Simulation summary

Q: What does SG4 give for tetragonal WMoN (P4/nmm)?
A: The density of states within about 0.2 eV of the Fermi level is 0.406 states/eV per atom.

Task: estimate the hybrid DFT (HSE06) result for tetragonal CuAlSnSe4 (I-4) (remark: without LO-TO splitting).
Answer: highest zone-center phonon frequency 351 cm-1

Q: What does DFT (PBEsol) give for tetragonal LaCo2GeSi (I4mm)?
A: The lowest optical phonon at the zone centre (negative if imaginary) is 144.6 cm⁻¹, the resistivity from phonons at 300 K (in the basal plane) is 27.39 μΩ cm, the resistivity from phonons at 300 K (along c) is 11.99 μΩ cm, the electron-phonon coupling constant λ is 0.238 and the electrons' mean free path at 300 K is 7.685 nm.

Task: estimate the DFT (PBEsol) result for triclinic CuAuCdGeS3Te (P1) (pressurized to 4 GPa) (remark: doubtful: two programs disagree under PBEsol).
Answer: calculated band gap 0.38 eV

Task: estimate the r²SCAN+SOC result for trigonal HfCrSi2C4 (P3m1) (lattice parameters set to HfMoSi2C4 values).
Answer: net magnetic moment 0.25 μB/atom

Task: estimate the r²SCAN+D3(BJ)-ATM result for TiNbCuAl3 (R3m).
Answer: volume 14.9 Å³/atom

Q: What does DFT (PBEsol) give for VAu4 (I4/mmm) (+1.5% biaxial strain in the (001) plane) (remark: without LO-TO splitting)?
A: The highest zone-center phonon frequency is 247 cm-1.

Q: What does hybrid DFT (HSE06) give for Pd3CuZn2 (P4/mmm)?
A: The formation energy is -0.60 eV/atom.

Task: estimate the SevenNet-l3i5 (machine-learned potential) result for Ba2NiSi3 (Pmm2).
Answer: formation energy -0.43 eV/atom

Q: What does hybrid DFT (HSE06) give for rhombohedral Cd3Hg2S5 (R3m) (uniaxial strain ε = -2% along [0001])?
A: The volume is 25.5 Å³/atom.

Task: estimate the PET-OMAD-S+D3(BJ) (machine-learned potential) result for monoclinic BF2 (P2_1/c) (pressurized to 1 GPa) (remark: doubtful: it relaxed to a cell whose proportions differ from the given one's by over 8%; without LO-TO splitting).
Answer: highest zone-center phonon frequency 1397 cm-1

Task: estimate the DFT (r2SCAN) result for monoclinic In3GaAsPSb2 (Cm) (ε_biax = -1% in the (001) plane).
Answer: longest distance from In to its first shell of neighbours 2.826 Å and strain normal to the (001) plane 0.838 %

Task: estimate the hybrid DFT (HSE06) result for ZrGeO4 (I41/a).
Answer: lattice constant a 4.862 Å, lattice constant c 10.55 Å, density 6.067 g/cm³, mean distance to the nearest neighbour 1.830 Å, shortest distance from O to its first shell of neighbours 1.768 Å and longest distance from O to its first shell of neighbours 1.768 Å
In the lab, it shows a = 4.87, c = 10.57 Å (scheelite type).

Task: estimate the BEEF-vdW result for monoclinic V4Pt (C2/m).
Answer: formation energy -0.24 eV/atom

Q: What does DFT (r2SCAN) give for rhombohedral V2IrC (R3m)?
A: The density of states within about 0.2 eV of the Fermi level is 0.505 states/eV per atom and the mean Fermi velocity is 3.194 10⁵ m/s.

Task: estimate the DFT (PBEsol) result for trigonal NaLiBe2Sb2 (P-3m1) (uniaxial strain ε = +3.6% along [11-20]).
Answer: lattice constant a 4.144 Å, lattice constant c 7.811 Å, density 4.084 g/cm³, mean distance to the nearest neighbour 2.630 Å, shortest distance from Be to its first shell of neighbours 2.479 Å and longest distance from Be to its first shell of neighbours 2.752 Å

Q: What does DFT (r2SCAN) give for Ti3MoIn2 (P4/mmm)?
A: The formation energy is -0.28 eV/atom.

Q: What does DFT (r2SCAN) give for tetragonal InAlSb2 (P-4m2) (ε_biax = -1% in the (001) plane)?
A: The calculated smallest direct gap is 0.961 eV.

Q: What does hybrid DFT (HSE06) give for orthorhombic Mg2CdZnTe2Se2 (Pmm2)?
A: The hole mass (harmonic mean over directions) is 0.359 m_e and the energy of mixing from Mg2CdZnTe4 and Mg2CdZnSe4 in the Pmm2 structure is 20.51 meV/atom.

Task: estimate the DFT (r2SCAN) result for BaAl2Se2Te2 (Cccm).
Answer: formation energy -1.29 eV/atom

Q: What does DFT-LDA give for monoclinic SnSi4Ge2C (Cm) (ε_biax = -4.5% in the (001) plane)?
A: The mean in-plane stress, positive in tension is -7.427 GPa.

Task: estimate the DFT (PBEsol) result for rhombohedral Ca2MgAl3 (R-3m).
Answer: calculated band gap 0.00 eV

Task: estimate the DFT (PBEsol) result for rhombohedral MgCd3Sn2O8 (R-3m).
Answer: formation energy -1.51 eV/atom

Task: estimate the rVV10 result for hexagonal NbPtMo2S8 (P-6m2).
Answer: bulk modulus 52 GPa